DFT results

1. Pb₃ZnSe₂Te₂ (R-3m): hybrid DFT (HSE06) calculated smallest direct gap 0.886 eV
2. La₃Te₄ (I-43d), +2% uniaxial strain parallel to [110]: optB88-vdW (remark: doubtful: the result may owe much to the strain of another method's geometry) density of states within about 0.4 eV of the Fermi level 0.885 states/eV per atom
3. CaLa₂Zn₆ (P6/mmm), +0.75% uniaxial strain parallel to [0001]: PET-OMat-S (machine-learned potential) volume 23 Å³ per atom
4. AgRbLi₂Te₂ (P4mm): DFT (r2SCAN) (remark: without LO-TO splitting) highest zone-center phonon 392 cm⁻¹
5. Pt₂AuSn₄ (R-3m), +1% (0001) biaxial strain: DFT (r2SCAN) strain normal to the (0001) plane -0.644 %
6. Ce3Co2Zn2 (C2/m): PET-OMat-S (machine-learned potential) bulk modulus 56 GPa
7. CuSi (P63/mmc): PBEsol+D3(BJ) formation energy 0.4 eV per atom
8. CaLaZn (I4mm): SevenNet-l3i5 (machine-learned potential) formation energy -0.2 eV per atom